Calculations on an O atom (bonded to 1 In and 2 Ga; 3.77 Å from the defect) at interstitial H (charge -1; as a hydroxyl; nearest metals Ga at 2.3 Å, In at 2.6 Å, In at 2.8 Å, Ga at 3.0 Å and In at 3.3 Å) in amorphous In-Ga-O with In:Ga = 3:1 with r2SCAN meta-GGA (remark: such values missed their lab check; a learned potential made the glass; the structure isn't a minimum in HSE06; it may ionize in a larger cell; metals trap two of the electrons, and in HSE06 such forms are almost never as stable as charge +1; includes a lasting rearrangement of the glass) yield a quadrupole coupling C_Q of ¹⁷O of 3.93 MHz and a field-gradient asymmetry η of 0.22. Calculations on H2O2 adsorbed on Rh(111) precovered with 9.9 CO per nm² (1.01 nm² cell) with r2SCAN+rVV10//rev-vdW-DF2 (remark: the same calculation in rev-vdW-DF2 missed its lab check on clean surfaces; the slab's lower magnetic state isn't used) yield an adsorption energy (negative if bound) of -0.96 eV. With r2SCAN+rVV10, we obtain for the etch step ClF3(g) → Cl (on 3 Ta) + 3 F (each on 3 Ta) (ClF3 breaking its Cl-F bond) on unpassivated θ-TaN(0001) terminated by Ta (0.89 nm² cell) (remark: not checked against measurements; no saddle was found; the surface is metastable, as it has a lower form) an activation barrier (from the start of the path) of 0.00 eV. Calculations on a single antimony adatom on a bare TiC(100) surface with rev-vdW-DF2 (remark: the same calculation in r2SCAN+rVV10 missed its lab check on barriers) yield a hopping diffusion barrier in the easiest direction of 0.192 eV. Calculations on CoSi$_2$(111) (Si-terminated)/WC-type TaN(0001) (Ta-terminated) CSL interface with W in place of Co (one solute atom per 0.86 nm², matched at 7:12 surface cells, rotated by 10.9°, TaN strained by -2.2% and -2.2%) with RPBE (remark: the same calculation in r2SCAN missed its lab check; an idealized interface, with no sites tried inside the TaN; the conductor would break within itself first) yield a Rice-Wang change in the work of separation per solute atom (negative if embrittling) (solute on the CoSi2 fracture surface) of 1.15 eV. Calculations on the band of the symmetric Mo-C stretch of CH3 bonded to three Mo (one mode per cell) at the reacting site after the step NMe2* → NMe* + CH3* (earlier: NMe2 is adsorbed alone) on bare molybdenum (110) substrate (1.1 nm² cell) with DFT (PBEsol) (remark: not checked against measurements; the product may have lower forms) yield an infrared intensity (per cell, field normal to the surface) of 0.0 km/mol. Calculations on the etch step (*Ge)(*GeH)2Ge(NH2) + HCl(g) → (*Ge)(*GeH)GeCl(NH2) + *GeH2 (HCl breaking the Ge-Ge chain bond) on Ge(110), with one H on each top Ge atom (1.36 nm² cell) with transition-state theory on HSE06-D3(BJ)//r2SCAN+rVV10 with a ωB97M-V cluster correction (remark: r2SCAN+rVV10 missed its lab check on barriers; a higher saddle may lie on the way) yield a log10 of the rate of crossing the barrier in s⁻¹ (from the gas at 1 Torr, per free site, 25 °C) of -23.1, a log10 of the rate of crossing the barrier in s⁻¹ (from the gas at 1 Torr, per free site, 250 °C) of -12.0 and a log10 of the rate of crossing the barrier in s⁻¹ (from the gas at 1 Torr, per free site, 600 °C) of -6.0. Calculations on the point defect K$_{\mathrm{i}}$ in Si$_2$CN$_4$ (silicon carbodiimide nitride) [Aea2] (with the pure elements as reservoirs) with HSE06 hybrid DFT (remark: a lower state may be missing; not checked against measurements) yield a formation energy with Fermi level in mid gap of -0.60 eV, a most stable charge with Fermi level in mid gap of 1 e and a formation energy with Fermi level at valence band top (charge +1) of -3.49 eV. Calculations on ZrO$_2$:Pr (Pca2₁, 12.5% cation-site substitution, 3.12% of O sites vacant for charge balance) (stress-free, one quasi-random Zr28Pr4O62 cell, single domain, axis 1 the long one and 3 along the polarization as counted from fluorite) with HSE06 hybrid DFT (remark: not checked against measurements; the polar phase is strongly distorted) yield a piezoelectric constant e33 of -0.21 C/m², a piezoelectric constant e31 of -0.50 C/m², a piezoelectric constant e32 of -0.66 C/m², a piezoelectric constant e15 of 0.10 C/m² and a piezoelectric constant e24 of 0.72 C/m². Calculations on the reaction Ru(PhEt)(chd)* → Ru(cyclo[CH2CHCHCHCHCH])(PhEt)* + H* on Ru(10-15) precovered with 5.9 O per nm² (1.69 nm² cell, PhEt: ethylbenzene, chd: 1,3-cyclohexadiene) with r2SCAN+rVV10//rev-vdW-DF2 (remark: the same calculation in rev-vdW-DF2 missed its lab check on clean surfaces' barriers; a bond is so stretched that an adsorbate may be little more than its pieces; the layer rearranges into a higher form than its reference, and a lower one may exist; the search may have missed a lower arrangement of the layer) yield an activation barrier from the adsorbed reactant of 0.28 eV. With r2SCAN+rVV10, we obtain for an antipolar Pbca ZrO$_2$ (001) slab in vacuum (6 cation layers) (indexed on a 10.1 × 5.3 × 5.1 Å cell, bare, doped with 1 Ge for Zr per 53 Å² cell, dopants in the middle layers) (remark: not checked against measurements) a mean change on doping in the bond vectors of cation layer 1 (counted from the surface, mean of both faces) of 0.04 Å, a mean change on doping in the bond vectors of cation layer 2 (counted from the surface, mean of both faces) of 0.10 Å and a mean change on doping in the bond vectors of cation layer 3 (counted from the surface, mean of both faces) of 0.14 Å. With TASK, we obtain for oxygen-vacancy–sulfur complex near the interface of an amorphous HfO$_2$ film on amorphous In$_2$O$_3$ (6.5 Å into the amorphous In2O3 from interface 1) (remark: one site in one model; one charge is only metastable; the glass itself may hold the carrier; the same calculation in HSE06 missed its lab check) a transition level above valence band of amorphous In2O3 (+1/0) of -0.13 eV.